Computed values

Q: What does r2SCAN give for intermetallic Pd2Pt2NiCu3 (#123) ((2+2) SL)?
A: The volume is 13.3 Å³/atom.